First-principles data

r²SCAN+rVV10 run on α-PbO2-type TiO2 with 4 P for Ti and 1 Ti vacancy in 12 formula units, lowest-energy configuration found, zero stress (remark: this method missed its lab check; the rutile cell is partly reconstructed; the α-PbO2-type cell is probably only metastable; the α-PbO2-type cell is partly reconstructed; these methods wrongly put other TiO2 phases below rutile; the α-PbO2-type cell's phonons weren't tested) finished: energy relative to rutile = 191.0 meV per formula unit
PBEsol run on anatase-phase TiO2 in which 3 Sb and 1 Li replace Ti atoms in a cell of 16 formula units, lowest-energy configuration found, zero stress (remark: the same calculation in r2SCAN+rVV10 missed its lab check; the rutile cell can't hold a distortion that may lower it; these methods wrongly put other TiO2 phases below rutile) finished: energy relative to rutile = 16.1 meV per formula unit